With LAK on r²SCAN geometries, we obtain for an O atom (bonded to 2 In and 1 Zn at 1.87 to 2.04 Å) in amorphous InGaZnO4 (cooled at 3 K/ps) (defect-free, quenched sample 5) (remark: such values missed their lab check; a learned potential made the glass) a quadrupole coupling C_Q of ¹⁷O of 4.20 MHz.